When a Sb-on-Zn substitution in cubic zinc monoselenide (charge state +1, free-carrier scattering neglected, defect concentration 1 × 10²⁰ cm⁻³) is calculated with PBEsol (partly with r2SCAN force constants) + T-matrix and Boltzmann transport (remark: the same calculation in r2SCAN missed its lab check on dopants that give free carriers; the defect's scattering is probably a little low; from a small supercell, whose images affect the defect strongly), the relative lowering of the 300 K lattice thermal conductivity is 48 % and the increase in inverse thermal conductivity at 300 K is 51 m K/kW. We ran binary-encounter-Bethe (BEB) theory on G0W0 levels//ωB97X-D3(BJ) on gaseous Mo(C2H4)(CO)2 (name: dicarbonyl(ethylene)molybdenum) (remark: not checked against measurements) and found that its total electron impact ionisation cross-section at 8 eV is 0.193 Å², its total electron impact ionisation cross-section at 10 eV is 1.33 Å², its total electron impact ionisation cross-section at 12 eV is 2.56 Å², its total electron impact ionisation cross-section at 15 eV is 4.55 Å², its total electron impact ionisation cross-section at 20 eV is 8.59 Å² and its total electron impact ionisation cross-section at 30 eV is 14.1 Å². When a substitutional Os dopant in molybdenum (Im-3m) is calculated with PBEsol on r2SCAN geometries (remark: not checked against measurements), the heat of solution of Os from bulk osmium is 0.56 eV. We ran r2SCAN ΔSCF on r2SCAN+rVV10 geometries on a C atom (bonded to 2 F and C; C-F 1.30 Å, C-C 1.34 Å) of intact adsorbed hexafluorobutadiene on amorphous Al<sub>2</sub>O<sub>3</sub> surface with F at an areal density of 7.2 atoms/nm² (0.90 nm⁻² coverage) (remark: its lab check passed, but had no case like this; one small patch, and a learned potential made the glass; the surface is metastable, as it has a lower form) and found that its C 1s core-level binding energy (CLBE, from the surface's pre-adsorption vacuum level, aligned to one measured peak) is 296.44 eV. When a 3-atom Re cluster on bare rutile TiO2(110) (lowest form found, unreacted with the surface) is calculated with PBEsol (remark: the same calculation in r2SCAN+rVV10 missed its lab check; depends on the slab's thickness), the formation energy per atom with respect to bulk metal is 3.26 eV and the energy released per atom on forming the adsorbed cluster from free gas-phase atoms (positive if exothermic) is 5.53 eV. We ran r2SCAN on an O atom (bonded to 2 Ga and 1 Zn; 3.27 Å from the defect) at an O vacancy (charge 0; the missing O was bonded to 1 In, 2 Ga and 1 Zn; nearest metals Ga at 1.5 Å, Zn at 1.7 Å, Ga at 2.3 Å, In at 2.3 Å and Ga at 3.5 Å) in amorphous In-Ga-Zn oxide (In:Ga:Zn = 1:4:1) (remark: not checked against measurements; a learned potential made the glass; with the core hole its sign may differ) and found that its initial-state oxygen 1s core-electron binding energy minus its mean value in the film without defects is -0.50 eV and its initial-state ΔBE(O 1s) vs. the same atom without the defect is -0.11 eV. When a Mg-on-Hf substitution neighboring a Ta-on-Hf substitution in monoclinic hafnium dioxide (P2<sub>1</sub>/c) (charge 0, spin 1/2, about C1 symmetry, nucleus: O with 3 Hf at 2.03 to 2.15 Å, 2.81 Å from the atom with the most spin) is calculated with HSE06 (remark: this charge is never the stable one), the PAW-sphere p spin population of the atom is 0.033 electrons. We ran r2SCAN on an O atom (bonded to 1 In, 2 Ga and 1 Zn; 3.28 Å from the defect) at an O vacancy (charge 0; the missing O was bonded to 2 In, 1 Ga and 1 Zn; nearest metals Ga at 1.5 Å, In at 2.1 Å, In at 2.6 Å, Zn at 2.9 Å and Zn at 3.0 Å) in In-Ga-Zn oxide (amorphous, 3:2:1 metal atomic ratio) (remark: such values missed their lab check; a learned potential made the glass) and found that its ¹⁷O quadrupole coupling C_Q (eQV_zz/h) is 1.64 MHz and its quadrupolar asymmetry is 0.78. We ran RPBE//rev-vdW-DF2 on the dissociation of adsorbed CHC into adsorbed C2 and H on the Al/Ru-terminated RuAl(110) surface (remark: not checked against measurements) and found that its reaction energy at infinite separation of the adsorbed species is 0.38 eV. We ran r2SCAN with HSE06 band edges on a Ni-on-Al substitution in ordered In<sub>0.25</sub>Al<sub>0.75</sub>As (P-43m) (ordered phase of the alloy, optimal growth conditions for incorporation, chemical potentials of -0.36 eV (Ni) and -1.02 eV (Al) relative to their elemental references) (remark: not checked against measurements) and found that its energy of formation for net charge 0 with the electron chemical potential at the VBM is 1.76 eV, its energy of formation for net charge -1 with the electron chemical potential at the VBM is 2.40 eV, its energy of formation for net charge -2 with the electron chemical potential at the VBM is 4.20 eV, its energy of formation for net charge -3 with the electron chemical potential at the VBM is 6.75 eV and its midgap formation energy is 1.32 eV. When H interstitial in low-density amorphous InGaZnO<sub>4</sub> (5.53 g/cm³) (N = 168 atoms, sample 6) is calculated with r2SCAN + transition-state theory (remark: a learned potential made the glass; the activation energy is too high, to judge by measurements), the log10 defect diffusivity (cm²/s), 100 °C, E<sub>F</sub> at conduction band minimum, trapping at q = -1 is -19.3, the log10 defect diffusivity (cm²/s), 200 °C, E<sub>F</sub> at conduction band minimum, trapping at q = -1 is -15.8, the log10 defect diffusivity (cm²/s), 300 °C, E<sub>F</sub> at conduction band minimum, trapping at q = -1 is -13.5 and the log10 defect diffusivity (cm²/s), 400 °C, E<sub>F</sub> at conduction band minimum, trapping at q = -1 is -11.9. When an ordered monolayer of the aminosilane C16H37NSi (O-H* + R-SiMe2(NMe2) → O-SiMe2R* + HNMe2, R = dodecyl) on hydroxylated wurtzite ZnO(0001), with 5.6 bridging OH per nm² is calculated with BEEF-vdW on rev-vdW-DF2 geometries (remark: this kind of calculation missed its lab check; the polar slab has an unscreened field), the coverage Γ with the lowest energy per adsorbed molecule (2.22 or 2.77) is 2.77 molecules/nm². We ran harmonic transition-state theory on r2SCAN+rVV10//rev-vdW-DF2 on the reaction AlH(CH3)2* → AlH(CH3)* + CH3* on Al/Ni-terminated NiAl(110) precovered with 3.0 Me-amd per nm² (1.64 nm² cell, Me-amd: N,N'-dimethylacetamidinate) (remark: the same calculation in rev-vdW-DF2 missed its lab check on clean surfaces' barriers; the barrier may be too high, as the path starts above the reactants' lowest state; the layer rearranges into a higher form than its reference, and a lower one may exist) and found that its log10 of the forward rate coefficient in s⁻¹ at 200 °C is 5.4, its log10 of the forward rate coefficient in s⁻¹ at 300 °C is 6.5, its log10 of the forward rate coefficient in s⁻¹ at 400 °C is 7.3, its log10(k<sub>rev</sub>/s⁻¹) at 300 °C, per site at unit coverages is 3.6 and its log10(s<sub>r</sub>) at 300 °C, with s<sub>r</sub> the reactive sticking coefficient without blocking by the layer is -0.4. We ran r2SCAN on one extra Co atom in nickel disilicide (Fm-3m) (having replaced one Ni by kick-out, that Ni pushed off its site) (remark: not checked against measurements; a lower pair with a displaced host atom isn't counted; the real crystal may never be dilute in its defects) and found that its relative formation energy of Co (most stable site = 0) under extreme Ni-rich conditions, at which a native defect forms at no energy cost is 2.00 eV, its relative formation energy of Co (most stable site = 0) under extreme Si-rich conditions, at which a native defect forms at no energy cost is 3.50 eV and its relative formation energy of Co (most stable site = 0) at chemical potentials midway between the two limits is 2.75 eV. When C replacing Ga near the interface between an Al<sub>2</sub>O<sub>3</sub> overlayer and GaN(0001) (1.3 Å inside GaN from interface 1, Al<sub>2</sub>O<sub>3</sub>/GaN on the (0001) Ga face) is calculated with HISS (remark: one site in one model; the same calculation in HSE06 missed its lab check), the thermodynamic charge-state transition energy (+1/0) from the valence band top of GaN is 3.00 eV. When NbOClI monolayer, NbOI<sub>2</sub> structure type, alternately Cl- and I-bridged, dimerized across Cl (in a form with the metals paired across the other halogen, from a polar start, on its own relaxed lattice) is calculated with LDA (remark: not checked against measurements; it has no polar well), the relative energy vs. the polar state is 114.45 meV per 8-atom cell. When an O atom (of a hydroxyl; neighbours Ga at 1.87 Å (which has 5 O), Ga at 1.94 Å (5 O); H at 0.994 Å; 0.99 Å from the defect) at interstitial H (charge +1; as a hydroxyl; nearest metals Ga at 2.4 Å, Ga at 2.4 Å, Ga at 2.6 Å, Zn at 2.7 Å and Zn at 3.1 Å) in amorphous Ga-Zn-O with Ga:Zn = 5:1 (convolved with a 1 eV broadening function, energies calibrated on the observed peak of ZnO) is calculated with r2SCAN with a full core hole (remark: such values missed their lab check; a learned potential made the glass), the O K-edge XANES onset energy at σ = 0.25 Mb is 534.25 eV, the spectral centroid E<sub>c</sub> of the oxygen K-edge absorption in the range 528 to 548 eV is 540.10 eV, the O K-edge XANES peak energy (peak 1 of 2) is 536.1 eV and the position of the 2nd of 2 oxygen K-edge absorption peaks is 539.9 eV. We ran PBEsol (partly with r2SCAN force constants) + T-matrix and Boltzmann transport on the Mg interstitial in alpha-gallia (R-3c) (charge state +2, free-carrier scattering neglected, defect concentration 1 × 10²⁰ cm⁻³, directionally averaged) (remark: the same calculation in r2SCAN missed its lab check on dopants that give free carriers; the defect's scattering is probably a little low) and found that its lattice thermal conductivity at 300 K with defect scattering from force-constant changes only (defect mass neglected) is 12.4 W m-1 K-1. When a B-on-Mg substitution neighboring a Ga-on-Mg substitution in rock salt magnesium monoxide (ground-state configuration in each charge state) is calculated with DD-r2SCAN (remark: not checked against measurements), the algebraically smallest eigenvalue of P<sub>ij</sub>, the elastic dipole tensor, in the +2 charge state with E<sub>F</sub> at the valence-band edge (positive if the crystal expands) is -0.9 eV, the second-largest principal value of the elastic dipole tensor P<sub>ij</sub> at q = +2 with the Fermi level at the valence band edge (positive sign for expansion) is 0.9 eV and the largest principal elastic dipole component, q = +2, Fermi level referenced to and set at the VBM (positive sign for lattice dilation) is 7.1 eV. We ran PBEsol on zirconium oxide (P4<sub>2</sub>/nmc) (tetragonal structure, uniaxial tension along [100], other stresses relaxed) (remark: past the first instability in r2SCAN) and found that its Cauchy stress at 2.5% tensile strain is 5.56 GPa, its Cauchy stress at 5% tensile strain is 10.6 GPa, its Cauchy stress at 7.5% tensile strain is 14.9 GPa, its Cauchy stress at 10% tensile strain is 18.4 GPa, its Cauchy stress at 12.5% tensile strain is 20.9 GPa and its Cauchy stress at 15% tensile strain is 22.1 GPa. When the gas-phase silylation reaction Ta(N(CH<sub>3</sub>)<sub>2</sub>)5 + SiH<sub>2</sub>Cl<sub>2</sub> → Ta(N(CH<sub>3</sub>)<sub>2</sub>)4(SiHCl<sub>2</sub>) + HN(CH<sub>3</sub>)<sub>2</sub> is calculated with ωB97M-V//ωB97X-D3(BJ) (remark: not checked against measurements), the TS enthalpy at 298 K relative to separated reactants (singlet pathway, step 2 of 2) is 78.5 kJ/mol. We ran PBEsol on HSE06 geometries on a Pt-on-Hf substitution in ordered Hf<sub>0.5</sub>Zr<sub>0.5</sub>O<sub>2</sub> (Pc) (polar orthorhombic phase, Hf and Zr in alternate (001) planes, charge -1, spin 1/2, about C1 symmetry, nucleus: O with 2 Zr at 2.06 to 2.16 Å and 1 Hf at 2.10 Å, 2.63 Å from the atom with the most spin) and found that its isotropic ¹⁷O HFCC is -24.7 MHz, its anisotropic ¹⁷O hyperfine coupling constant b (A∥ = a + 2b) is -7.79 MHz, its ¹⁷O NQCC is -1.49 MHz and its atomic spin population (Voronoi partitioning) is 0.056 electrons. When gaseous Nb(NH2)5 (name: pentaamidoniobium) is calculated with G0W0@ωB97X-D3(BJ)//ωB97X-D3(BJ) (remark: not checked against measurements), the IE of occupied level 1, numbered from the top with degenerate levels merged is 8.5 eV, the IE of occupied level 2, numbered from the top with degenerate levels merged is 9.2 eV, the IE of occupied level 3, numbered from the top with degenerate levels merged is 10.0 eV, the IE of occupied level 4, numbered from the top with degenerate levels merged is 11.2 eV, the IE of occupied level 5, numbered from the top with degenerate levels merged is 12.1 eV and the IE of occupied level 6, numbered from the top with degenerate levels merged is 13.0 eV. We ran RPBE ΔSCF on r2SCAN+rVV10 geometries on an N atom (bonded to 2 C and Ge; N-C 1.44 to 1.45 Å, N-Ge 1.82 Å; one of 2 alike) of intact adsorbed Ge(NMe2)4 on clean Cu(111) (1.14 nm⁻² coverage) (remark: not checked against measurements; the hole is probably overscreened in this small cell) and found that its core-level N 1s binding-energy shift (relative to N bonded to 2 C and Ge in gaseous Ge(NMe2)4, after adding the adsorbate-free surface's work function) is 0.46 eV. When the reaction Ru(hfac)2(CO)2* → Ru(CF3C(O)CC(CF3)O)(hfac)(CO)2* + H* on Ru(0001) precovered with 0.6 hfac per nm² (1.59 nm² cell, hfac: hexafluoroacetylacetonate) is calculated with harmonic transition-state theory on optB88-vdW//rev-vdW-DF2 (remark: the same calculation in rev-vdW-DF2 missed its lab check on clean surfaces' barriers; any barrier to entering the layer is left out; may be too fast, as any rise to the separated fragments isn't counted), the log10(s<sub>r</sub>) at 300 °C, with s<sub>r</sub> the reactive sticking coefficient without blocking by the layer is 0.0. When SiHCl<sub>3</sub>* → SiCl<sub>3</sub>* + H* on Si-terminated tetragonal MoSi<sub>2</sub>(112) with 16.9 preadsorbed Si atoms/nm² (supercell area of 1.24 nm²) is calculated with rev-vdW-DF2 (remark: the layer has a lower arrangement that the search missed; the surface itself rearranges; counts from the reactant's rearranged layer), the d(Si–H) at the transition state for the bond being cleaved is 1.58 Å, the absolute value of the transition-state imaginary frequency, frozen slab is 377 cm-1, the net charge on the adsorbate at the saddle point (Bader partitioning) is -0.24 e and the ΔZPE‡ (forward) is -0.08 eV. We ran PBEsol on the band of the antisymmetric Si-C stretch of CH3 bonded to Si (mixed with the rock of CH3 bonded to Si; motion of the slab's own bonds; 2 modes per cell) at the reacting site after the step O-H* + SiMe3Cl → O-SiMe3* + HCl on amorphous SiO2 with 4.1 OH per nm² (1.5 nm² cell) (remark: not checked against measurements; one small patch, and a learned potential made the glass; the product may have lower forms; less sure, as it couples to atoms that were held) and found that its IR intensity per cell with the field normal to the surface is 26 km/mol. When the first transition state for Si-Ge bond cleavage by F⁻ in the SiGe cluster model Si(OH)F<sub>2</sub>-GeH<sub>3</sub> in water (3 further explicit waters, etchant at 1 mol/L, associative path; at this point: Si-F forms) is calculated with B3LYP-D4/C-PCM, the silicon–germanium separation along the bond to the leaving group is 2.372 Å, the magnitude of the imaginary wavenumber is 105 cm-1, the length of the forming Si–F bond is 2.369 Å and the entering group–reaction centre–leaving group angle is 77 °. When the K interstitial in tetragonal barium titanium oxide (P4mm) is calculated with HSE06 + a hydrogenic model with r2SCAN's band mass (remark: the perfect host is probably unstable at 0 K; a lower state may be missing; the host's gap is unsure; this method missed its lab check), the (+1/0) CTL above the VBM is 3.35 eV and the (+1/0) CTL below the CBM is 0.00 eV. We ran optB88-vdW//rev-vdW-DF2 on ScI<sub>3</sub> adsorbed on the H-precovered (10.3 nm⁻²), Al/Sc-terminated Al<sub>3</sub>Sc(111) surface (supercell area of 1.16 nm²) (remark: the same calculation in rev-vdW-DF2 missed its lab check on clean surfaces) and found that its E<sub>ad</sub> (negative = bound) is -2.97 eV and its ΔE<sub>ads</sub> relative to the clean surface (positive = weaker adsorption) is 0.68 eV. We ran B2GP-PLYP-D3(BJ)//ωB97X-D3(BJ) on the gas-phase dissociative electron attachment e⁻ + Co(NH2)(cod) → Co(cod)⁻ + NH2 (cod: 1,5-cyclooctadiene) (remark: not checked against measurements; spin-contaminated; a ground state's spin is unsure) and found that its reaction threshold energy from thermochemistry at 0 K is 3.24 eV. When decomposition of adsorbed CH<sub>2</sub>CO to adsorbed CH<sub>2</sub> and adsorbed CO on the Rh(100) surface is calculated with optB88-vdW//rev-vdW-DF2 (remark: the same calculation in rev-vdW-DF2 missed its lab check), the E<sub>TS</sub> − E<sub>IS</sub>, with the adsorbed reactant as initial state is 0.67 eV and the apparent activation energy relative to the gas-phase reactant is -1.53 eV.